Simulation summary

crystal & symmetry & theory & square root of the per-axis mean-square displacement (MSD) of Zn at 0 K [Å] & square root of the per-axis mean-square displacement (MSD) of Sb at 0 K [Å] & square root of the per-axis mean-square displacement (MSD) of F at 0 K [Å] \\
\hline
orthorhombic ZnSbF7 & Imma, orthorhombic & DFT (r2SCAN) & 0.047 & 0.041 & 0.074 \\